Simulation summary

trigonal Ba2 Sb2 Sr1 (P-3m1, trigonal) by DFT-PBEsol (remark: without LO-TO splitting) -> top zone-centre optical mode 118 cm-1